DFT results

| Compound | Space group | System | Theory | Remark | Surface formation energy [J/m^2] |
|---|---|---|---|---|---|
| (11-20) trigonal Cs3Cl2Br surface | P-3m1 | 12.4 Å film | HSE | - | 0.18 |
| InTeS | P21/c | (110) surface, 8.4 Å film | MS-B86bl | doubtful: it includes the strain energy of another functional's geometry | 0.17 |
| tetragonal KAuTe2 (potassium gold telluride) | P4/mbm | (100)-oriented surface, 4.0 Å film | PET-OMAD-S (machine-learned potential) | - | 0.15 |
| hexagonal Y3RhAl3Sn2 intermetallic | P-62m | (10-10)-oriented surface, 18.6 Å film | r²SCAN | - | 1.05 |
| triclinic SrCa3Rh intermetallic | P-1 | (001)-oriented surface, 14.1 Å film | MACE-MPA-0 (machine-learned potential) | - | 0.35 |
| orthorhombic BaCrO4 (barium chromium oxide) | Cmcm | (001)-oriented surface, 15.9 Å film | rVV10 | doubtful: it includes the strain energy of another functional's geometry | 0.36 |
| orthorhombic IrIn2O6 (iridium indium oxide) | Pnnm | (001)-oriented surface, 13.1 Å film | r2SCAN+D3(BJ)-ATM | - | 1.65 |
| (110) zircon-type GdCrO4 surface | - | 10.1 Å film | r²SCAN | doubtful: it includes the strain energy of another functional's geometry | 0.76 |
| tetragonal MgGa2 intermetallic | I4/mmm | (110)-oriented surface, 6.4 Å film | PET-OMat-S (machine-learned potential) | - | 0.54 |
| Ta6WMo5 | Immm | (001) surface, 13.5 Å film | r²SCAN | - | 2.89 |
| MnFeB3 | Cmcm | (001) surface, 8.8 Å film | MACE-MPA-0 (machine-learned potential) | - | 2.48 |
| orthorhombic Ag2In intermetallic | Pnma | (100)-oriented surface, 11.9 Å film | MACE-MPA-0 (machine-learned potential) | - | 0.64 |